First-principles data

Crystal  System  Theory  Remark  Result
Zn in place of one Si atom in the top plane of the Si-terminated C54-TiSi2(111) surface  axes a < b < c  RPBE on rescaled rev-vdW-DF2 geometries  the same calculation in rev-vdW-DF2 missed its lab check on pure metals; the clean surface is partly reconstructed  substitutional formation energy E_form (Zn supplied by solid zinc, Si removed to solid silicon) 0.38 eV; segregation energy relative to the equivalent site 4.4 Å below the surface (negative if this site is favored) -0.50 eV
single substitutional In impurity in the surface plane of Rh(110)  -  r2SCAN+rVV10 on rescaled rev-vdW-DF2 geometries  the same calculation in rev-vdW-DF2 missed its lab check on pure metals  substitution energy of In for Rh (In referenced to gas-phase InH₃ minus 3/2 H₂, Rh to solid Rh) -4.18 eV; segregation energy relative to the equivalent site 5.2 Å below the surface (negative if this site is favored) -1.73 eV